Simulation summary

Mg2Sc2Ir4B (I4/mmm), (101) surface, 14.0 Å film | optB88-vdW (remark: doubtful: it includes the strain energy of another functional's geometry) | surface energy per unit area: 1.6 J m-2
ordered Mg$_{0.5}$Zn$_{0.5}$La (Fm$\bar{3}$m, no. 225), (110) face, 8.0 Å thick layer | PET-MAD-S 1.6 (machine-learned potential) | surface energy per unit area: 0.8 J m-2
RbMnVCl$_6$ (P312, no. 149), (11$\bar{2}$0) face, 6.3 Å thick layer | PBEsol | surface energy per unit area: 0.2 J m-2
TiIn$_3$ (I4/mmm, no. 139), (100) face, 8.3 Å thick layer | PBEsol | surface energy per unit area: 1.1 J m-2
SrCa3Ge2 (Pmc21), (010) surface, 9.0 Å film | PET-OMat-S (machine-learned potential) | surface energy per unit area: 0.5 J m-2
V$_3$Ru$_5$ (Pbam, no. 55), (100) face, 7.8 Å thick layer | r2SCAN | surface energy per unit area: 3.2 J m-2
SrGeN$_2$ (P2$_1$/c, no. 14), (001) face, 13.1 Å thick layer | optB88-vdW (remark: doubtful: it includes the strain energy of another functional's geometry) | surface energy per unit area: 1.3 J m-2
VGe2 (P6222), (11-20) surface, 4.0 Å film | BEEF-vdW (remark: doubtful: it includes the strain energy of another functional's geometry) | surface energy per unit area: 1.1 J m-2
LiLuTe$_2$ (P$\bar{3}$m1, no. 164), (11$\bar{2}$0) face, 4.2 Å thick layer | PBEsol | surface energy per unit area: 0.4 J m-2
Ba4AsP (P4/mmm), (101) surface, 17.6 Å film | r2SCAN+D3(BJ) | surface energy per unit area: 0.5 J m-2
ZrTi$_2$Mn (P4/mmm, no. 123), (110) face, 4.2 Å thick layer | LDA (remark: doubtful: it includes the strain energy of another functional's geometry) | surface energy per unit area: 2.0 J m-2
Heusler ScPd2In (Fm-3m), (110) surface, 6.9 Å film | PET-OMAD-S (machine-learned potential) | surface energy per unit area: 1.2 J m-2
RbKBrI (P4/mmm, no. 123), (110) face, 3.5 Å thick layer | MACE-MPA-0 (machine-learned potential) | surface energy per unit area: 0.1 J m-2
BaPdZnAl (R3m, no. 160), (11$\bar{2}$0) face, 6.5 Å thick layer | PBEsol | surface energy per unit area: 0.8 J m-2
ReB2-type WB2 (P63/mmc), (10-10) surface, 7.6 Å film | PET-MAD-S 1.6 (machine-learned potential) | surface energy per unit area: 3.6 J m-2
MoPd12 (Im-3), (001) surface, 7.3 Å film | r2SCAN+SOC (remark: doubtful: it includes the strain energy of another functional's geometry) | surface energy per unit area: 1.8 J m-2
ordered Zr$_{0.8}$Ti$_{0.2}$Zn (P4/mmm, no. 123), (101) face, 12.7 Å thick layer | PBEsol | surface energy per unit area: 2.1 J m-2
MgZn2S2Se (Imm2), (100) surface, 11.7 Å film | HSE06 | surface energy per unit area: 0.4 J m-2
ordered Ta$_{0.2}$Nb$_{0.8}$ (I4/m, no. 87), (001) face, 9.8 Å thick layer | r2SCAN | surface energy per unit area: 2.5 J m-2
Al$_2$GeTe (I$\bar{4}$2d, no. 122), (110) face, 10.5 Å thick layer | PBEsol | surface energy per unit area: 0.7 J m-2
AuCu3-type YTl$_3$ (Pm$\bar{3}$m, no. 221), (111) face, 10.8 Å thick layer | LDA (remark: doubtful: it includes the strain energy of another functional's geometry) | surface energy per unit area: 0.8 J m-2
Sc$_2$Pd$_2$Sn (R$\bar{3}$m, no. 166), (0001) face, 4.9 Å thick layer | MACE-MPA-0 (machine-learned potential) | surface energy per unit area: 1.1 J m-2
Mg6Ga5Al (Immm), (001) surface, 6.4 Å film | HSE06 (remark: doubtful: it includes the strain energy of another functional's geometry) | surface energy per unit area: 0.7 J m-2
Sr2ZnPBi (Cmc21), (110) surface, 8.5 Å film | r2SCAN+rVV10 | surface energy per unit area: 0.8 J m-2